DFT results

At the LDA level, Sn3InO [Pm-3m, No. 221] (+2% equibiaxial strain in (001)) (remark: without LO-TO splitting) shows a highest-frequency Γ mode without LO–TO splitting of 91 cm-1.
At the LDA level, Zr2SSe2Te [P3m1, No. 156] shows a lowest zone-center optical phonon frequency (negative if imaginary) of 33.27 cm-1.
According to PBEsol, YIrP [P-62m, No. 189] has a density of states N(E) averaged over approximately EF ± 0.2 eV of 0.460 states/eV per atom, a G_Hill of 54.05 GPa, a modulus of elasticity (Hill average) of 147.2 GPa, an elastic stiffness coefficient c11 of 251.6 GPa, an elastic stiffness coefficient c12 of 155.8 GPa and an elastic stiffness coefficient c13 of 122.1 GPa.
At the r2SCAN level, Co2AgAl [Fmmm, No. 69] shows a net magnetization of 0.79 μB/atom.
At the rVV10 level, black P [Cmce, No. 64] ([100]–[001] shear strain: +4.5%) shows a density of states N(E) averaged over approximately EF ± 0.2 eV of 0.032 states/eV per atom, a strain-induced change in total energy of 6.833 meV atom⁻¹ and a shear stress component of 2.370 GPa.
According to rVV10, Cs2NaInI4 [P2/m, No. 10] (+3% equibiaxial strain in (001)) has a calculated direct gap Eg,dir of 2.747 eV.
At the r2SCAN level, Ta3TiV2C6 [P3m1, No. 156] shows a cell volume per atom of 10.3 Å^3/atom.
According to HSE06, Ca2Ag3In [Cm, No. 8] has a calculated Eg of 0.00 eV.